Simulation summary

formula; symmetry; theory; real part of the dielectric constant at a wavelength of 633 nm; ε″(633 nm)
La2CuSi; Amm2; r2SCAN; 3.1; 19
Ca3Ag8Au; R3m; r2SCAN; -12; 7.1
CaNi4In; F-43m; r2SCAN; -13; 14
Sc3Mg3IrGe2; P-62m; r2SCAN; 2.0; 12
Mg2NbRh4In; P4/mmm; r2SCAN; 6.2; 26
Zr4ZnSn; P4/mcc; r2SCAN; 2.2; 18
BaAgTe2Se4; I-42m; r²SCAN+rVV10; -1.4; 6.0
Ca2Pd5Zn2Ga; P4/mbm; r2SCAN; -8.5; 12
Ba2Au6Sn3; P-62m; r2SCAN; -5.4; 13
La3Cu2Zn; Cmmm; r2SCAN; -2.3; 18
Pd6Cu2Ga; Fmmm; r2SCAN; -8.9; 16
GdIn3; Pm-3m; r2SCAN; -17; 25